DFT results

Q: What does PBEsol ΔSCF on r2SCAN+rVV10 geometries give for a Si atom (in Cl2HSi; bonded to H and 2 Cl, and to O of the surface) of the adsorbed product of the step O-H* + SiHCl3 → O-SiHCl2* + HCl on hydroxyl-terminated α-Al2O3(0001) at a bridging OH coverage of 15.3 nm⁻² (coverage 0.73 per nm²) (remark: not checked against measurements; the product may have lower forms)?
A: The EB(Si 2p3/2) − EB(Si 2p3/2 of gaseous SiHCl3, site bonded to H and 3 Cl) is -2.79 eV.

Q: What does PBEsol ΔSCF on r2SCAN+rVV10 geometries give for a Si atom (in C7H20NSi, which has no bond to the surface; bonded to 3 C and N) of reacted SiMe3(NEt2) (turned into C7H20NSi (with H from the slab, with no bond to the surface)) on Ru(0001), with a full layer of H in fcc hollows (coverage 0.99 per nm²) (remark: not checked against measurements; other products may be lower; the hole is probably overscreened in this small cell; a charge-transfer final state, so the main line may lie higher)?
A: The core-level Si 2p3/2 binding-energy shift (relative to Si bonded to N and 3 C in gaseous SiMe3(NEt2), after adding the adsorbate-free surface's work function) is 1.72 eV.

Task: estimate the HSE06 ΔSCF on r2SCAN+rVV10 geometries result for a Si atom (in Cl5Si2; bonded to 2 Cl and Si, and to 2 O of the surface) of the adsorbed product of the step O-H* + Si2Cl6 → O-Si(SiCl3)Cl2* + HCl (SiCl3 = trichlorosilyl) on hydroxylated monoclinic HfO2(-111), with 2.3 terminal OH and 2.3 bridging OH per nm² (coverage 0.76 per nm²) (remark: not checked against measurements; the product may have lower forms).
Answer: Si 2p3/2 binding energy shift relative to Si bonded to 3 Cl and Si in gas-phase Si2Cl6 -2.31 eV

Task: estimate the HSE06 ΔSCF on r2SCAN+rVV10 geometries result for a Si atom (bonded to 2 H, and to N of the surface) of intact adsorbed SiH2 on Si3N4(0001) (β phase, NH2: 6.0 nm⁻², NH: 6.0 nm⁻²) (coverage 0.67 per nm²) (remark: not checked against measurements).
Answer: XPS chemical shift of Si 2p3/2 vs. Si bonded to 2 H in SiH2(g) -5.05 eV